{"compound": "Co₆WTa", "space_group": "I4mm", "method": "SevenNet-0 (machine-learned potential)", "lowest zone-centre optic mode frequency (negative when imaginary) [cm^-1]": 87.13}